formula  space group  case  functional  remark  result  observed
CsRbGeBr3Cl  I4mm  -  DFT-PBEsol  doubtful  static dielectric constant 30  -
cubic BaFeO3  Pm-3m, cubic  ε_biax = +1.2% in the (111) plane  DFT-HSE06  -  density of states within about 0.2 eV of the Fermi level 0.094 states/eV per atom; spin polarisation near the Fermi level 99.98 %; largest spin moment on one atom 3.749 μB; energy relative to the unstrained cell 3.792 meV/atom; mean in-plane stress, positive in tension 4.048 GPa  -
Sn4S7Se  R3m  -  sX-LDA  -  theoretical smallest direct gap 1.434 eV  -
monoclinic AgInZrTe3  P21/m, monoclinic  -  PET-MAD-S 1.6 (machine-learned potential)  -  shear modulus (Hill average) 13.63 GPa; Young's modulus (Hill average) 34.93 GPa; Poisson's ratio (Hill average) 0.281; longitudinal speed of sound in a polycrystal 2.635 km/s; transverse speed of sound in a polycrystal 1.453 km/s; elastic Debye temperature 155.4 K  -
monoclinic Y2ZnSnN4  Pm, monoclinic  -  DFT-r2SCAN  doubtful  hole mass (harmonic mean over directions) 0.248 m_e  -
rhombohedral W2TiSi2C5  R3m, rhombohedral  uniaxial [0001] strain of +3%, laterally clamped  DFT-PBEsol  -  density of states within about 0.2 eV of the Fermi level 0.363 states/eV per atom; energy relative to the unstrained cell 13.01 meV/atom; uniaxial stress, positive in tension 11.59 GPa  -
tetragonal silica (SiO2)  I-42d, tetragonal  -  DFT-r2SCAN  -  lattice constant a 4.946 Å; lattice constant c 7.313 Å; density 2.230 g/cm³; mean distance to the nearest neighbour 1.613 Å; mean distance from Si to its 4 nearest neighbours 1.613 Å  a = 5.07, c = 7.17 Å (β-cristobalite); SiO2 (amorphous, fused silica): density 2.21 g/cm³ (298 K)
tetragonal NiInCu2  I-4m2, tetragonal  -  MACE-MPA-0 (machine-learned potential)  -  lowest optical phonon at the zone centre (negative if imaginary) 114.3 cm⁻¹  -
TaV2N  C2/m  -  r2SCAN+SOC  -  formation energy -0.8 eV/atom  -
D023 Pd3In  -  uniaxially strained by +1% along [001]  MGGAC  -  density of states within about 0.2 eV of the Fermi level 0.287 states/eV per atom  -
triclinic In2AlGa3N6  P1, triclinic  -  r2SCAN+D3(BJ)  -  electron effective mass 0.15 m_e  -
trigonal barium metatantalate (BaTa2O6)  P-31m, trigonal  -  DFT (LDA)  doubtful: it includes the strain energy of another functional's geometry  formation energy -3.4 eV/atom  -
tetragonal V2MoRu  P4/mmm, tetragonal  -  DFT-HSE06  -  theoretical band gap 0.0 eV  -
orthorhombic Ta5Rh  Cmmm, orthorhombic  -  PET-OMat-S (machine-learned potential)  -  shear modulus (Hill average) 58.49 GPa; Young's modulus (Hill average) 160.1 GPa; Poisson's ratio (Hill average) 0.368; longitudinal speed of sound in a polycrystal 4.194 km/s; transverse speed of sound in a polycrystal 1.914 km/s; elastic Debye temperature 247.5 K  -
hexagonal ZrNi6P4  P-6m2, hexagonal  -  DFT (LDA)  -  density of states within about 0.4 eV of the Fermi level 0.600 states/eV per atom  -
tetragonal LaAg2Al2  I4/mmm, tetragonal  -  SOGGA11  -  theoretical band gap 0.0 eV  -